Formula & System & Theory & Remark & 300 °C reverse rate constant per site at unit coverages, log10(k/s⁻¹) \\
\hline
elementary step CH3CH(CH3)O* → CH3C(CH3)O* + H* over the silicon-terminated (021) facet of C49-phase TiSi2 (axis convention a < c < b) & - & harmonic transition-state theory on optB88-vdW//rev-vdW-DF2 & the same calculation in rev-vdW-DF2 missed its lab check on barriers; the surface itself rearranges & 4.4 \\
Langmuir–Hinshelwood step Ta(CH3CH(CH2)CH3)(CH3)3Cl(ad) + H(ad) → Ta(CH3)3Cl(ad) + CH3CH(CH3)CH3(ad) on Al3Ta(110) with Al termination & - & harmonic transition-state theory on rev-vdW-DF2 & this method missed its lab check on barriers & -9.3 \\
the reaction AlH(CH3)2* + IrF6* → AlH(CH3)2F* + IrF5* on Al/Ir-terminated IrAl(110) & - & harmonic transition-state theory on rev-vdW-DF2 & this method missed its lab check on barriers; a bond is so stretched that an adsorbate may be little more than its pieces; the barrier may be far too high, as the path may not begin at the reactant's lowest pose; the saddle is mainly another motion than the bond's breaking; further bonds break past the saddle & -18.8 \\
loss of one F atom from adsorbed MoF6 to the Mo(110) surface, leaving MoF5* and F*, at a boron precoverage of 23.2 atoms per nm² & periodic surface cell of 1.12 square nanometres & harmonic transition-state theory on optB88-vdW//rev-vdW-DF2 & the same calculation in rev-vdW-DF2 missed its lab check on clean surfaces' barriers; a ligand has nearly left the adsorbed molecule; only an estimate, as no saddle converged; may be too fast, as any rise to the separated fragments isn't counted & -0.2 \\
NH3* + O* → NH2* + OH* step on the (111) surface of Cu & - & harmonic transition-state theory on r2SCAN+rVV10//rev-vdW-DF2 & the same calculation in rev-vdW-DF2 missed its lab check on barriers & 8.6 \\
the reaction C2H2* → 2 CH* on Ir(111) precovered with 16.5 Si per nm² & 1.03 nm² cell & harmonic transition-state theory on RPBE//rev-vdW-DF2 & the surface itself rearranges; the layer rearranges into a lower form than its reference; the layer has a lower arrangement that the search missed; the layer is metastable & -11.8 \\
WO2Cl2_ads + AlH3_ads → AlH3Cl_ads + WO2Cl_ads over W(110) & - & harmonic transition-state theory on optB88-vdW//rev-vdW-DF2 & the same calculation in rev-vdW-DF2 missed its lab check on barriers & -2.8 \\
the reaction SiClI2* → SiClI* + I* on Si-terminated MnP-type RhSi(011) (axes b < a < c) & - & harmonic transition-state theory on rev-vdW-DF2 & this method missed its lab check on barriers; no saddle, as the path falls straight to the products; a reactant or product has no intact minimum & 7.6 \\
surface step Al(CH3)3Cl* + ScCl2* → Al(CH3)2Cl* + Sc(CH3)Cl2* on the Al/Sc-terminated (111) face of Al3Sc & - & harmonic transition-state theory on r2SCAN+rVV10//rev-vdW-DF2 & the same calculation in rev-vdW-DF2 missed its lab check on barriers; the saddle is only one stage's, and another may be higher; DFT didn't follow the whole path & 5.2 \\
the reaction Ta(HBr)(NH2)Br2* → Ta(NH2)Br2* + HBr* on N-terminated ε-TaN(10-11) & - & harmonic transition-state theory on rev-vdW-DF2 & this method missed its lab check on barriers; only an estimate, as no saddle converged & 7.9 \\
reaction of surface-bound NH3 with one fluorine adatom that leaves NH2 and HF adsorbed on the Mo/N-terminated (001) face of beta-phase Mo2N & - & harmonic transition-state theory on rev-vdW-DF2 & this method missed its lab check on barriers & 11.5 \\
the reaction RuO3* → RuO2* + O* on Ru/Si-terminated CsCl-type RuSi(110) & - & harmonic transition-state theory on r2SCAN+rVV10//rev-vdW-DF2 & the same calculation in rev-vdW-DF2 missed its lab check on barriers; the surface itself rearranges; only an estimate, as no saddle converged; a reactant or product has no intact minimum & 4.6 \\